Within r²SCAN+rVV10 shifted to the HSE06 gap, C3H5ClN2O in P21/c, no. 14 is found to have a refractive index in the long-wavelength limit of 1.70, a high-frequency relative permittivity of 2.89, a n(589 nm) of 1.73, a long-wavelength birefringence of 0.165, an optical anisotropy Δn (589 nm) of 0.176 and an Abbe number Vd of 38.
Within r²SCAN+rVV10 shifted to the HSE06 gap, Rb3SrCd2Br9 in P-3m1 is found to have a refractive index in the long-wavelength limit of 1.78, a high-frequency relative permittivity of 3.19, a n(589 nm) of 1.83, a long-wavelength birefringence of 0.000, an optical anisotropy Δn (589 nm) of 0.001 and an Abbe number Vd of 24.
Rb3At2Br in Immm, no. 71 was studied in r²SCAN+rVV10 shifted to the HSE06 gap, where its refractive index in the long-wavelength limit equals 1.73, its high-frequency relative permittivity equals 3.01, its n(589 nm) equals 1.78, its long-wavelength birefringence equals 0.004, its optical anisotropy Δn (589 nm) equals 0.004 and its Abbe number Vd equals 23.
Within r²SCAN+rVV10 shifted to the HSE06 gap, Li2BaSnTe4 in I-42m is found to have a refractive index in the long-wavelength limit of 2.61, a high-frequency relative permittivity of 6.80, a n(589 nm) of 2.98, a long-wavelength birefringence of 0.094, an optical anisotropy Δn (589 nm) of 0.156 and a lowest photon energy with direct absorption coefficient α_dir ≥ 1 μm⁻¹ of 2.22 eV.
MnK3F6 in P21/c, no. 14 was studied in r²SCAN+U shifted to the HSE06 gap, where its refractive index in the long-wavelength limit equals 1.43, its high-frequency relative permittivity equals 2.05, its n(589 nm) equals 1.44, its long-wavelength birefringence equals 0.048, its optical anisotropy Δn (589 nm) equals 0.052 and its Abbe number Vd equals 70.
Within r²SCAN shifted to the HSE06 gap, CdCaTl2F6 in P4/mmm, no. 123 is found to have a refractive index in the long-wavelength limit of 1.72, a high-frequency relative permittivity of 2.95, a n(589 nm) of 1.75, a long-wavelength birefringence of 0.002, an optical anisotropy Δn (589 nm) of 0.002 and an Abbe number Vd of 36.
Within r²SCAN shifted to the HSE06 gap, CsCN7 in P212121 is found to have a refractive index in the long-wavelength limit of 1.74, a high-frequency relative permittivity of 3.01, a n(589 nm) of 1.77, a long-wavelength birefringence of 0.193, an optical anisotropy Δn (589 nm) of 0.206 and an Abbe number Vd of 28.
C15H11N3O4S in P21, no. 4 was studied in r²SCAN+rVV10 shifted to the HSE06 gap, where its refractive index in the long-wavelength limit equals 1.90, its high-frequency relative permittivity equals 3.60, its n(589 nm) equals 2.02, its long-wavelength birefringence equals 0.173, its optical anisotropy Δn (589 nm) equals 0.222 and its lowest photon energy with direct absorption coefficient α_dir ≥ 1 μm⁻¹ equals 2.32 eV.
Cs5ClF4 in C2/m, no. 12 was studied in r²SCAN+rVV10 shifted to the HSE06 gap, where its refractive index in the long-wavelength limit equals 1.56, its high-frequency relative permittivity equals 2.45, its n(589 nm) equals 1.58, its long-wavelength birefringence equals 0.006, its optical anisotropy Δn (589 nm) equals 0.006 and its Abbe number Vd equals 63.
PtC10N2H8Cl4 in P-1, no. 2 was studied in r²SCAN+rVV10 shifted to the HSE06 gap, where its refractive index in the long-wavelength limit equals 1.85, its high-frequency relative permittivity equals 3.44, its n(589 nm) equals 1.91, its long-wavelength birefringence equals 0.384, its optical anisotropy Δn (589 nm) equals 0.438 and its Abbe number Vd equals 19.
Within r²SCAN+rVV10 shifted to the HSE06 gap, AcH2At in P-3m1, no. 164 is found to have a refractive index in the long-wavelength limit of 2.28, a high-frequency relative permittivity of 5.18, a n(589 nm) of 2.39, a long-wavelength birefringence of 0.022, an optical anisotropy Δn (589 nm) of 0.026 and an Abbe number Vd of 16.
Within r²SCAN+rVV10 shifted to the HSE06 gap, C24H26N8 in P-1, no. 2 is found to have a refractive index in the long-wavelength limit of 1.78, a high-frequency relative permittivity of 3.18, a n(589 nm) of 1.83, a long-wavelength birefringence of 0.437, an optical anisotropy Δn (589 nm) of 0.497 and an Abbe number Vd of 20.
Within r²SCAN shifted to the HSE06 gap, Cu3Lu2CsSe5 in Cmcm, no. 63 is found to have a refractive index in the long-wavelength limit of 2.70, a high-frequency relative permittivity of 7.28, a n(589 nm) of 3.00, a long-wavelength birefringence of 0.116, an optical anisotropy Δn (589 nm) of 0.178 and a lowest photon energy with direct absorption coefficient α_dir ≥ 1 μm⁻¹ of 2.44 eV.
Within r²SCAN+U shifted to the HSE06 gap, CoCuLiF6 in P42nm, no. 102 is found to have a refractive index in the long-wavelength limit of 1.72, a high-frequency relative permittivity of 2.97, a n(589 nm) of 1.86, a long-wavelength birefringence of 0.106, an optical anisotropy Δn (589 nm) of 0.193 and an Abbe number Vd of 3.6.
Within r²SCAN shifted to the HSE06 gap, BaLi2AsP in I4mm, no. 107 is found to have a refractive index in the long-wavelength limit of 2.99, a high-frequency relative permittivity of 8.97, a n(589 nm) of 3.54, a long-wavelength birefringence of 0.429, an optical anisotropy Δn (589 nm) of 1.125 and a lowest photon energy with direct absorption coefficient α_dir ≥ 1 μm⁻¹ of 1.43 eV.
CoCuRb2Br6 in P-1, no. 2 was studied in r²SCAN+U+rVV10 shifted to the HSE06 gap, where its refractive index in the long-wavelength limit equals 2.20, its high-frequency relative permittivity equals 4.82, its n(589 nm) equals 2.48, its long-wavelength birefringence equals 0.291, its optical anisotropy Δn (589 nm) equals 0.351 and its lowest photon energy with direct absorption coefficient α_dir ≥ 1 μm⁻¹ equals 1.76 eV.
Within r²SCAN shifted to the HSE06 gap, ScAuBa2O6 in Fm-3m, no. 225 is found to have a refractive index in the long-wavelength limit of 2.33, a high-frequency relative permittivity of 5.44, a n(589 nm) of 2.47, an Abbe number Vd of 11, a lowest photon energy with direct absorption coefficient α_dir ≥ 1 μm⁻¹ of 3.02 eV and a theoretical absorption edge offset above Eg of 0.05 eV.
Within r²SCAN+rVV10 shifted to the HSE06 gap, AuRb3S2 in R-3c, no. 167 is found to have a refractive index in the long-wavelength limit of 1.90, a high-frequency relative permittivity of 3.62, a n(589 nm) of 1.98, a long-wavelength birefringence of 0.278, an optical anisotropy Δn (589 nm) of 0.331 and an Abbe number Vd of 16.
Within r²SCAN+rVV10 shifted to the HSE06 gap, CdBrF in P21/m, no. 11 is found to have a refractive index in the long-wavelength limit of 1.81, a high-frequency relative permittivity of 3.29, a n(589 nm) of 1.85, a long-wavelength birefringence of 0.052, an optical anisotropy Δn (589 nm) of 0.061 and an Abbe number Vd of 29.
SnCsIF2 in Pm, no. 6 was studied in r²SCAN+rVV10 shifted to the HSE06 gap, where its refractive index in the long-wavelength limit equals 1.86, its high-frequency relative permittivity equals 3.46, its n(589 nm) equals 1.94, its long-wavelength birefringence equals 0.361, its optical anisotropy Δn (589 nm) equals 0.478 and its Abbe number Vd equals 13.
UCa2O5 in P21/c, no. 14 was studied in r²SCAN shifted to the HSE06 gap, where its refractive index in the long-wavelength limit equals 1.94, its high-frequency relative permittivity equals 3.76, its n(589 nm) equals 1.98, its long-wavelength birefringence equals 0.110, its optical anisotropy Δn (589 nm) equals 0.113 and its Abbe number Vd equals 32.
Within r²SCAN+U shifted to the HSE06 gap, CrSbPoO6 in P-31c, no. 163 is found to have a refractive index in the long-wavelength limit of 2.25, a high-frequency relative permittivity of 5.06, a n(589 nm) of 2.33, a long-wavelength birefringence of 0.040, an optical anisotropy Δn (589 nm) of 0.040 and an Abbe number Vd of 21.
MgCu2Se2 in P21, no. 4 was studied in r²SCAN shifted to the HSE06 gap, where its refractive index in the long-wavelength limit equals 2.51, its high-frequency relative permittivity equals 6.30, its n(589 nm) equals 2.74, its long-wavelength birefringence equals 0.216, its optical anisotropy Δn (589 nm) equals 0.324 and its lowest photon energy with direct absorption coefficient α_dir ≥ 1 μm⁻¹ equals 1.31 eV.
Within r²SCAN shifted to the HSE06 gap + spin-orbit coupling, Bi3PoCl7 in P3m1 is found to have a refractive index in the long-wavelength limit of 2.45, a high-frequency relative permittivity of 6.02, a n(589 nm) of 3.31, a long-wavelength birefringence of 0.184, an optical anisotropy Δn (589 nm) of 1.008 and a lowest photon energy with direct absorption coefficient α_dir ≥ 1 μm⁻¹ of 1.97 eV.
cubic perovskite NbNaO3 was studied in r²SCAN shifted to the HSE06 gap, where its refractive index in the long-wavelength limit equals 2.19, its high-frequency relative permittivity equals 4.81, its n(589 nm) equals 2.29, its Abbe number Vd equals 16, its lowest photon energy with direct absorption coefficient α_dir ≥ 1 μm⁻¹ equals 3.83 eV and its theoretical absorption edge offset above Eg equals 0.85 eV.
ScCuSrSe2S in Cmcm, no. 63 was studied in r²SCAN shifted to the HSE06 gap, where its refractive index in the long-wavelength limit equals 2.66, its high-frequency relative permittivity equals 7.05, its n(589 nm) equals 2.97, its long-wavelength birefringence equals 0.112, its optical anisotropy Δn (589 nm) equals 0.204 and its lowest photon energy with direct absorption coefficient α_dir ≥ 1 μm⁻¹ equals 2.09 eV.
Ti2KCl7 in P21/m, no. 11 was studied in r²SCAN+U+rVV10 shifted to the HSE06 gap, where its refractive index in the long-wavelength limit equals 1.86, its high-frequency relative permittivity equals 3.46, its n(589 nm) equals 1.92, its long-wavelength birefringence equals 0.106, its optical anisotropy Δn (589 nm) equals 0.141 and its Abbe number Vd equals 16.
Ca6AsN2I3 in C2/m was studied in r²SCAN+rVV10 shifted to the HSE06 gap, where its refractive index in the long-wavelength limit equals 2.32, its high-frequency relative permittivity equals 5.38, its n(589 nm) equals 2.48, its long-wavelength birefringence equals 0.036, its optical anisotropy Δn (589 nm) equals 0.030 and its Abbe number Vd equals 9.6.
Within r²SCAN+U shifted to the HSE06 gap, OsFeCsO6 in P312, no. 149 is found to have a refractive index in the long-wavelength limit of 2.29, a high-frequency relative permittivity of 5.23, a n(589 nm) of 2.71, a long-wavelength birefringence of 0.228, an optical anisotropy Δn (589 nm) of 0.582 and a lowest photon energy with direct absorption coefficient α_dir ≥ 1 μm⁻¹ of 1.75 eV.
Within r²SCAN shifted to the HSE06 gap, TiCrPdO6 in P42nm, no. 102 is found to have a refractive index in the long-wavelength limit of 2.98, a high-frequency relative permittivity of 8.85, a n(589 nm) of 3.37, a long-wavelength birefringence of 0.188, an optical anisotropy Δn (589 nm) of 0.501 and a lowest photon energy with direct absorption coefficient α_dir ≥ 1 μm⁻¹ of 1.96 eV.
TlHgKTe in F-43m, no. 216 was studied in r²SCAN shifted to the HSE06 gap + spin-orbit coupling, where its refractive index in the long-wavelength limit equals 3.46, its high-frequency relative permittivity equals 12.0, its n(589 nm) equals 4.21, its lowest photon energy with direct absorption coefficient α_dir ≥ 1 μm⁻¹ equals 1.12 eV, its theoretical absorption edge offset above Eg equals 0.01 eV and its lowest photon energy with direct absorption coefficient α_dir ≥ 10 μm⁻¹ equals 1.63 eV.
K4Fe2O5 in P21/c was studied in r²SCAN+U shifted to the HSE06 gap, where its refractive index in the long-wavelength limit equals 1.77, its high-frequency relative permittivity equals 3.15, its n(589 nm) equals 1.82, its long-wavelength birefringence equals 0.041, its optical anisotropy Δn (589 nm) equals 0.048 and its Abbe number Vd equals 23.